Calculated properties

Q: What does GGA-PBEsol give for rhombohedral CuCNTe in R3m, no. 160?
A: The cell volume per atom is 23 Å³/atom.